amorphous SiO₂ with 4.1 OH/nm², reaction [C2H3O2]* + Mo(cht)(CO)3 → [C2H3O2]Mo(cht)(CO)2* + CO (Mo(cht)(CO)3 = tricarbonyl(cycloheptatriene)molybdenum) at a full inhibitor layer of acetic acid (bound by AcOH + OH* → C2H3O2* + H2O; 3.4 per nm²), 1.45 nm² periodic slab, gas held at 10 Pa; transition-state theory on optB88-vdW//r2SCAN+rVV10 (remark: not checked against measurements; an unconfirmed saddle; one patch of a glass that a learned potential made; the slab has a lower form; with estimated vibrations); log10 of the net rate per site in s⁻¹, ignoring competing reactions (150 °C) -8.7; log10 of the net rate per site in s⁻¹, ignoring competing reactions (250 °C) -7.2; log10 of the net rate per site in s⁻¹, ignoring competing reactions (350 °C) -6.2